| Formula | Symmetry | Case | Functional | Remark | M_tot per cell [μB] |
|---|---|---|---|---|---|
| Rh2CoNiAl4 | P4/mmm | neutral Al-on-Co antisite, 32-atom cell | r²SCAN | doubtful | 1.638 |